Calculated properties

HSE06 + SOC predicts that holes in the valence band of RbCdBr3 (space group Pnma) has a (PF/τ)_max (300 K) of 11 ×10¹⁰ W/(m K² s), a (PF/τ)_max (600 K) of 17 ×10¹⁰ W/(m K² s) and a (PF/τ)_max (900 K) of 20 ×10¹⁰ W/(m K² s).